DFT results

compound & symmetry & theory & result \\
\hline
Y2CuGe & P21/m & r2SCAN & mean Bader charge (Y) 1.54 e; mean Bader charge (Cu) -1.25 e; mean Bader charge (Ge) -1.84 e \\
Ga$_5$Co$_6$Fe & Cmmm & r2SCAN & mean Bader charge (Fe) 0.40 e; mean Bader charge (Co) -0.31 e; mean Bader charge (Ga) 0.29 e \\
C$_6$H$_{16}$N$_2$O$_7$P$_2$Zn & P-1 & r2SCAN+rVV10 & mean Bader charge (N) -1.10 e; mean Bader charge (H) 0.22 e; mean Bader charge (Zn) 1.40 e; mean Bader charge (C) 0.05 e; mean Bader charge (P) 3.69 e; mean Bader charge (O) -1.49 e \\
BiAu$_3$Ba$_6$ & P2$_1$/m & r2SCAN & mean Bader charge (Ba) 1.12 e; mean Bader charge (Au) -1.62 e; mean Bader charge (Bi) -1.85 e \\
SnRh$_2$Ac & R-3m & r2SCAN & mean Bader charge (Ac) 1.67 e; mean Bader charge (Rh) -0.92 e; mean Bader charge (Sn) 0.16 e \\
Zr2AgC & R-3m & r2SCAN & mean Bader charge (Zr) 1.61 e; mean Bader charge (Ag) -1.01 e; mean Bader charge (C) -2.20 e \\
PaCs$_3$S$_8$ & I-42m & r2SCAN+rVV10 & mean Bader charge (Cs) 0.83 e; mean Bader charge (Pa) 2.29 e; mean Bader charge (S) -0.60 e \\
Ni$_4$CaAs$_3$ & P4/mmm & r2SCAN & mean Bader charge (Ca) 1.41 e; mean Bader charge (Ni) 0.05 e; mean Bader charge (As) -0.54 e \\
SnPt$_2$Gd & P6$_3$/mmc & r2SCAN & mean Bader charge (Gd) 1.71 e; mean Bader charge (Pt) -1.16 e; mean Bader charge (Sn) 0.62 e \\
PtGe$_3$P$_2$ & P1 & r2SCAN & mean Bader charge (Pt) -0.60 e; mean Bader charge (Ge) 0.54 e; mean Bader charge (P) -0.51 e \\
V$_2$Ca$_3$O$_3$S$_4$ & P6$_3$ & r2SCAN & mean Bader charge (Ca) 1.59 e; mean Bader charge (V) 1.81 e; mean Bader charge (O) -1.14 e; mean Bader charge (S) -1.24 e \\
Zn$_2$AgTe$_3$ & Cc & r2SCAN+rVV10 & mean Bader charge (Ag) 0.13 e; mean Bader charge (Zn) 0.56 e; mean Bader charge (Te) -0.42 e \\